Simulation summary

## amorphous InGaZnO4, Ga atom (neighbours O at 1.86, 1.87, 1.99 and 2.02 Å; H at 1.65 Å; nearest metal Zn at 2.93 Å; 1.65 Å from the defect) at an O vacancy holding one H (charge -1; as H on metal; the missing O was bonded to 3 In and 1 Ga; nearest metals Ga at 2.0 Å, Ga at 2.2 Å, In at 2.3 Å, In at 2.3 Å and In at 2.9 Å)
LAK on r2SCAN geometries results
remark: such values missed their lab check; a learned potential made the glass; metals trap two of the electrons, and in HSE06 such forms are almost never as stable as charge +1; includes a lasting rearrangement of the glass
quadrupole interaction constant C_Q of the ⁷¹Ga nucleus: -24.5 MHz
EFG asymmetry parameter η: 0.65